{"formula": "pristine (010) facet of Pnma NiSi (smallest lattice constant b)", "case": "surface Ni atom (bonded to 4 Si, and to Cl of the adsorbate; 0.2 Å above the adsorbate-free surface's top heavy atom) beside intact adsorbed TiCl4, θ = 0.89 nm⁻²", "xc": "r2SCAN ΔSCF on r2SCAN+rVV10 geometries", "remark": "its lab check passed, but had no case like this; the thin slab distorts; the surface is metastable, as it has a lower form; may be in another magnetic state; its calibration, in a metal, may not carry over; at best metastable, as a reacted form is lower", "BE(Ni 2p3/2) relative to the Fermi edge with single-line experimental calibration [eV]": 853.01}
{"formula": "pristine NiAl(110)", "case": "surface Ni atom (bonded to 6 Al and 4 Ni, and to B of the adsorbate; 0.1 Å below the adsorbate-free surface's top heavy atom) beside intact adsorbed BCl3, θ = 1.08 nm⁻²", "xc": "RPBE ΔSCF on r2SCAN+rVV10 geometries", "remark": "its lab check passed, but had no case like this", "BE(Ni 2p3/2) relative to the Fermi edge with single-line experimental calibration [eV]": 853.20, "Ni 2p3/2 relative binding energy (substrate line set to zero) [eV]": 0.33}